Computed values

DFT-PBEsol gives Hf₆CrSn₂ (P-62m, #189) (+1.2% biaxial strain parallel to (10-10)) a DOS near E_F (about ±0.2 eV) of 0.831 states/eV per atom, an E_strain of 1.462 meV atom⁻¹ and a mean biaxial stress (tension positive) of 1.394 GPa.
PET-OMAD-S (machine-learned potential) gives LaRuC2 (Amm2) a min. optical phonon freq. at Γ (imag. as negative) of 112.2 1/cm.